First-principles data

PET-OMAD-S (machine-learned potential) run on rhombohedral CdSnN2 [R3m] finished: E_form = 0.3 eV atom⁻¹
PET-MAD-S 1.6 (machine-learned potential) run on rhombohedral Ti3V2CN4 [R3m] finished: E_form = -1.5 eV atom⁻¹